Calculated properties

crystal	theory	remark	unrelaxed work of separation [J/m²]
Ru3Be in contact with a-SiO2	r2SCAN meta-GGA	a learned potential made the glass	1.282
largely disordered BaCr on amorphous HfSiO4 with 2 O/nm² between them	r2SCAN meta-GGA	a learned potential made the glass	2.229
MoTa in contact with a-SiO2	r2SCAN meta-GGA	a learned potential made the glass	1.894
lutetium in contact with a-SiO2	r2SCAN meta-GGA	a learned potential made the glass; the effective work function missed its lab check	3.404